Within HSE06, Cu2HfSe2Te [C2/m] is found to have a computed minimum direct energy gap of 0.87 eV, a computed E_gap with SO coupling of 0.74 eV and a computed SOC-corrected minimum direct gap of 0.86 eV. Br2Cl4K2U [C2/m] was studied in HSE06, where its computed minimum direct energy gap equals 3.19 eV. Ge3Si3Y10 [P-62m] was studied in r2SCAN, where its 3p-projected electron count per Si site in the occupied bands equals 3.2 and its barycentre of the filled part of the Si 3p band referenced to the Fermi energy equals -2.12 eV. Within r2SCAN+rVV10, C18H20N4O4 [P1] is found to have an elastic constant C24 of 0.6 GPa, an elastic constant C25 of 1.0 GPa, an elastic constant C26 of 0.8 GPa, an elastic constant C34 of -2.6 GPa, an elastic constant C35 of 4.4 GPa and an elastic constant C36 of -2.6 GPa. Within r2SCAN shifted to the HSE06 gap, Ca3EuO12Zr4 [Pm] is found to have a n_∞ of 2.08, an ε_inf of 4.33, a refractive index at 589 nm of 2.41, a double refraction at long wavelengths of 0.021, a birefringence Δn at 589 nm of 0.095 and a direct optical absorption onset E_onset at 1 μm⁻¹ of 2.04 eV. Within r2SCAN+rVV10 shifted to the HSE06 gap, MgMnTe2 [P-4m2] is found to have a direct optical absorption onset E_onset at 1 μm⁻¹ of 3.28 eV, a computed offset of the absorption onset above the band gap of 0.05 eV, a direct optical absorption onset E_onset at 10 μm⁻¹ of 3.49 eV, an optical absorption coefficient for vertical transitions at a wavelength of 589 nm of 0.00 per μm and a theoretical maximum power conversion efficiency of a 0.5 μm thick solar cell from direct absorption of 2.4 %. Within r2SCAN, InSc4Se6 [Cmcm] is found to have a DOS(E_F) of 0.28 per eV per atom. Within r2SCAN, Co4La [I4/mmm] is found to have a mean Bader basin volume V_Bader of La of 20.2 Å3 and a mean Bader basin volume V_Bader of Co of 14.9 Å3. BiNiSn [R-3m] was studied in r2SCAN+rVV10, where its absorptive part of the interband relative permittivity at 3 eV equals 14 and its absorptive part of the interband relative permittivity at 5 eV equals 7.6. Within r2SCAN, Mg5Ag6Au [Immm] is found to have a mean Bader effective charge Q_B of Mg of 1.56 e, a mean Bader effective charge Q_B of Ag of -1.16 e and a mean Bader effective charge Q_B of Au of -0.85 e. F6LiRb2Sb [Fm-3m] was studied in r2SCAN shifted to the HSE06 gap + spin-orbit coupling, where its n_∞ equals 1.62, its ε_inf equals 2.63, its refractive index at 589 nm equals 1.65, its Abbe value equals 33, its direct optical absorption onset E_onset at 1 μm⁻¹ equals 5.61 eV and its computed offset of the absorption onset above the band gap equals 0.54 eV. Within r2SCAN, Eu3GdV4O16 [C222] is found to have a total magnetic moment per atom of 0.46 Bohr magnetons per atom.